WAsBr, sheet, +0.5% biaxial strain in its plane | BLYP (remark: doubtful) | E_vac − E_CBM 4.8 eV